With hybrid DFT (HSE06), we obtain for CuAuGa₂O₄ (copper gold gallium oxide) (P6̄m2) a calculated band gap Eg of 1.5 eV.